VSi in Fm-3m; WC (remark: doubtful: it includes the strain energy of another functional's geometry); energy difference ΔE with respect to the P213 phase: 474.5 meV per atom
GeTa in P6₃/mmc; RPA@r2SCAN; energy difference ΔE with respect to the P213 phase: 200.7 meV per atom
RhSn in C2/m; PET-MAD-S 1.6 (machine-learned potential); energy difference ΔE with respect to the P213 phase: 60.14 meV per atom
PtTi in R-3m; hybrid DFT (HSE06) (remark: doubtful: it includes the strain energy of another functional's geometry); energy difference ΔE with respect to the P213 phase: 271.3 meV per atom